Computed values

Calculations on S substituting for Cl in tetragonal LaOCl (space group P4/nmm) (1 in 16) with HSE06 hybrid DFT yield a calculated widest gap in the density of states around EF of 3.339 eV, a calculated HOMO-LUMO energy gap ΔEHL of 1.775 eV, a net spin magnetisation per cell of 1 μ_B and a maximum atom-resolved spin moment of 0.704 μ_B.